hydroxylated monoclinic HfO2(-111), with 2.3 terminal OH and 2.3 bridging OH per nm², reacted GeCl4 (split into Cl3Ge (on Hf and O) and Cl (on Hf)), coverage 0.76 per nm²
functional: r²SCAN on r²SCAN+rVV10 geometries
remark: other products may be lower
ΔE$_{vac}$ relative to the adsorbate-free surface: 0.73 eV